Calculated properties

Q: What does B2GP-PLYP-D3(BJ)//ωB97X-D3(BJ) give for the gas-phase dissociative ionization e⁻ + SnF3(OH) → SnF2(OH) + F⁺ + 2 e⁻ (remark: not checked against measurements)?
A: The thermochemical threshold energy at 0 K is 21.95 eV.